When a tetragonal FeCoPt4Ni4(110) slab (space group P4mm) (5.6 Å thin film) is calculated with DFT (PBEsol), the work function is 5.29 eV.
When a monoclinic RuPSe(010) slab (space group P2_1/c) (11.8 Å thin film) is calculated with DFT (PBEsol), the work function is 4.77 eV.
We ran DFT (PBEsol) on the (100) surface of TiCo3 (space group I4/mmm) (7.1 Å film) and found that its work function is 4.37 eV.
We ran r²SCAN+SOC on a rhombohedral ZrTi6Ge4(0001) slab (space group R-3m) (14.0 Å thin film) and found that its work function is 4.66 eV.
When a (100) film of Fe4Ni5 (about 11 Å thick ({110} on the underlying cubic axes), with Ru for the outermost Fe) is calculated with r2SCAN meta-GGA, the work function is 4.38 eV.
When a (101) surface slab of YNi2Cu4 (thickness: approx. 8 Å, indexing: ordered cell, substitution: Pd for outermost Cu) is calculated with DFT (PBEsol), the work function is 4.88 eV.
When a (10-10) surface slab of K2AlF6 (film thickness ~10 Å, plane indexed on the ordered lattice) is calculated with TM, the work function is 7.42 eV.
We ran r²SCAN+D3(BJ)-ATM on the (001) surface of YZr4N4 (space group I4/m) (4.5 Å film) and found that its work function is 2.32 eV.
When the (10-10) surface of Ni6Zn2Ge (space group P-62m) (5.9 Å film) is calculated with DFT (PBEsol), the work function is 4.92 eV.
When the (110) surface of CoPt2 (space group I4/mmm) (9.6 Å film) is calculated with HSE03, the work function is 5.10 eV.
When the (10-10) surface of Y3MnAl3Si2 (space group P-62m) (11.8 Å film) is calculated with DFT (PBEsol) (remark: not the ground state), the work function is 3.11 eV.
When the (100) surface of AgAl (space group P4/mmm) (4.3 Å film) is calculated with DFT (PBEsol), the work function is 4.28 eV.
We ran r²SCAN+D3(BJ) on a nanosheet of rhombohedral HfBiTe (space group R-3m) (2-layer) and found that its work function is 4.80 eV.
When the (110) surface of Sc2RhZn (space group P4/mmm) (9.1 Å film) is calculated with rMS-RPBEl, the work function is 3.58 eV.
We ran DFT (PBEsol) on a cubic MnRhTe(110) slab (space group F-43m) (10.7 Å thin film) and found that its work function is 4.44 eV.
When the (100) surface of AgCuSn (space group I4/mmm) (6.2 Å film) is calculated with r2SCAN meta-GGA, the work function is 4.37 eV.
When the (11-20) surface of La2RhAs2 (space group P63/mmc) (8.5 Å film) is calculated with HSE06 hybrid DFT, the work function is 3.66 eV.
When the neutral point defect B_Se in a sheet of BSe (simulation box of 36 atoms) is calculated with r2SCAN meta-GGA (remark: doubtful), the work function is 5.78 eV.
We ran HSE06 hybrid DFT on a (100) surface slab of HfGe2BiO8 (≈10-Å-thick layer) and found that its work function is 7.23 eV.
We ran HISS on a tetragonal Ir3Rh(100) slab (space group I4/mmm) (5.7 Å thin film) and found that its work function is 5.38 eV.
When the (010) surface of Sr2UCu2S5 (space group C2/m) (5.9 Å film) is calculated with DFT (PBEsol), the work function is 3.50 eV.
When a tetragonal Hf4NbC2N3(110) slab (space group I4mm) (9.0 Å thin film) is calculated with optPBE-vdW, the work function is 2.87 eV.
When the (10-10) surface of Ti3Co2Au3 (space group P-62m) (5.9 Å film) is calculated with r2SCAN meta-GGA, the work function is 4.04 eV.
When a (100) surface slab of LaRhSb2 (thickness: approx. 13 Å, indexing: ordered cell, substitution: Ce for outermost La) is calculated with DFT (PBEsol), the work function is 3.87 eV.
We ran DFT-LDA on a cubic Mn4GeS8(001) slab (space group F-43m) (13.9 Å thin film) and found that its work function is 4.97 eV.
When an orthorhombic TiV2C(010) slab (space group Cmcm) (13.0 Å thin film) is calculated with DFT (PBEsol), the work function is 4.00 eV.
When the (100) surface of TiVN (space group P4/nmm) (4.5 Å film) is calculated with r2SCAN meta-GGA, the work function is 3.42 eV.
When a monoclinic MgIrP(010) slab (space group P2_1/c) (7.7 Å thin film) is calculated with HSE06 hybrid DFT, the work function is 4.33 eV.
When a tetragonal Co2Pt(110) slab (space group I4/mmm) (7.4 Å thin film) is calculated with BEEF-vdW, the work function is 5.22 eV.
When a hexagonal Nb2CuZn3(10-10) slab (space group P6_3/mmc) (13.0 Å thin film) is calculated with r²SCAN+rVV10, the work function is 3.94 eV.
When a tetragonal U2Cu4As5(101) slab (space group I4/mmm) (7.8 Å thin film) is calculated with DFT (PBEsol), the work function is 4.53 eV.
When a tetragonal Ti8In(001) slab (space group I4/mmm) (7.8 Å thin film) is calculated with HISS, the work function is 3.74 eV.